DFT results

According to r²SCAN, V_Ga near the interface of Al2O3 with the As-terminated (001) face of In0.5Ga0.5As (5.4 Å into the In0.5Ga0.5As from interface 1, the upper As-terminated (001) face of In0.5Ga0.5As against Al2O3) (remark: one site in one model; one charge is only metastable; the defect moves or rebonds away from this site; the same calculation in HSE06 missed its lab check) has a transition level above valence band of In0.5Ga0.5As (+3/+2) of -0.12 eV, a transition level above valence band of In0.5Ga0.5As (+3/+1) of -0.31 eV, a transition level above valence band of In0.5Ga0.5As (+2/+1) of -0.50 eV, a transition level above valence band of In0.5Ga0.5As (+1/0) of 0.57 eV and a transition level above valence band of In0.5Ga0.5As (+1/-3) of 0.34 eV.